DFT results

triclinic GeSnSiC3 (P1, no. 1) / PBEsol (remark: doubtful: the cell and its end members may not have kept one structure) / mixing enthalpy with respect to Cm GeSi2C3 and Cm GeSn2C3 60.73 meV atom⁻¹